DFT-r2SCAN predicts that BaCaMgAu2 (I-4m2, tetragonal) has a ρλ product along the least favorable axis of 20.0 ×10⁻¹⁶ Ω m².
DFT-r2SCAN predicts that Pd8Al2B (C2/m) has a ρλ product along the least favorable axis of 15.7 ×10⁻¹⁶ Ω m².
DFT-r2SCAN gives CaRuAl11 (C2/m, monoclinic) a ρλ product along the least favorable axis of 19.4 ×10⁻¹⁶ Ω m².
DFT-r2SCAN gives Cu8ZnIn3 (R3m, rhombohedral) a ρλ product along the least favorable axis of 10.1 ×10⁻¹⁶ Ω m².